Within SevenNet-0 (machine-learned potential), silver neptunium oxide (Ag4NpO5) (I4/m) is found to have a Hill shear modulus of 13.88 GPa, an E_Hill of 38.61 GPa, a C11 of 54.76 GPa, a C12 of 43.93 GPa, a C13 of 65.30 GPa and a C33 of 178.6 GPa.
Zn2HgS2Te (Cm) was studied in PBEsol, where its calculated density equals 6.076 g cm⁻³, its average nearest-neighbor distance equals 2.406 Å, its length of lattice vector a equals 13.39 Å, its lattice parameter b equals 4.071 Å, its unit cell dimension c equals 5.782 Å and its conventional unit cell angle β equals 114.9 degrees.